DFT results

1. carbon dangling bond with three silicon back bonds near the interface between SiO2 and the polar surfaces of 4H-SiC, 0.8 Å into the 4H-SiC from interface 2, the C face, (000-1), of 4H-SiC against SiO2, total charge +1, reaction: C-F → bare C + F in a nearby bond: HSE06 (remark: one path at one site in one model; a doubtful saddle; an unconfirmed saddle; not checked against measurements) energy of the transition state relative to the neutral passivated site alone and a hole at the valence edge of 4H-SiC 3.75 eV